Si3H8* → SiH3SiHSiH3* + H* on Si-terminated HfSi(210) (b < c < a) by rev-vdW-DF2 (remark: not checked against measurements; an adsorbate has partly split) => ΔrE for separately adsorbed species -0.06 eV
m-ZrO2(-111), clean surface, etch step *ZrCl + *O + HCl(g) → *ZrCl-Cl + *O-H, where Cl is shared with Zr (HCl splitting its H-Cl bond; once the site has reacted with 1 HCl), surface unit cell of 1.33 nm² by RPBE//r2SCAN+rVV10 (remark: not checked against measurements) => reaction energy from the separated reactants to the product 0.11 eV
reaction Hf(CpH)(NH2)Cl2* → Hf(CpH)(NH2)Cl* + Cl* on Hf/N-terminated HfN(100) by optB88-vdW//rev-vdW-DF2 (remark: this method puts whole depositions too far uphill) => ΔrE for separately adsorbed species 0.06 eV
H abstraction from CH3OH* forming CH3O* and H* on Mo(110) functionalized with 2.3 acac per nm², 1.75 nm² cell, acac: acetylacetonate by r2SCAN+rVV10//rev-vdW-DF2 (remark: not checked against measurements; the layer has a lower arrangement that the search missed) => ΔrE for separately adsorbed species -1.54 eV
CO2 dissociation to CO + O on Ir(111) with 3.9 preadsorbed CO per nm², 1.03 nm² surface supercell by optB88-vdW//rev-vdW-DF2 (remark: not checked against measurements) => ΔrE for separately adsorbed species -0.45 eV
clean bixbyite Y2O3(111), ligand transfer O* + Hhfac → O-H* + hfac*, which hands hfac to a top Y atom (originally bonded to 5 O), surface unit cell of 1.94 nm² by ωB97M-V//r2SCAN+rVV10 (remark: not checked against measurements) => reaction energy from the separated reactants to the product -3.52 eV, reaction energy from the separated reactants to the product, in the surface's lowest form found -3.88 eV
splitting of adsorbed cyclo[CH(SiCl)CHCHCHCH] into adsorbed Cp and adsorbed SiCl on the Si-terminated (110) facet of Mo5Si3 by r2SCAN+rVV10//rev-vdW-DF2 (remark: not checked against measurements) => ΔrE for separately adsorbed species 0.41 eV
α-cristobalite SiO2(101) with 4.9 single silanols per nm², reaction O-SiH2I* + H2O2 → O-SiHI(OH)* + H2O (oxidant's insertion; following O-H* + SiH2I2 → O-SiH2I* + HI; the grafted Si is bonded to one O of the surface), 1.63 nm² cell by rev-vdW-DF2//r2SCAN+rVV10 (remark: not checked against measurements; other bonds change too) => reaction energy from separated reactants to separated products -4.68 eV, reaction energy ΔE from non-interacting reactants to adsorbed products, desorption not included -5.38 eV, ΔE_des (gaseous product) 0.70 eV